| Crystal | Space group | Theory | Result |
|---|---|---|---|
| Cr3KS5 | C2/m | DFT-PBE | calculated least direct gap 0.60 eV |
| AuCsS | Pnma | HSEsol | calculated least direct gap 2.83 eV; density 5.25 g/cm³ |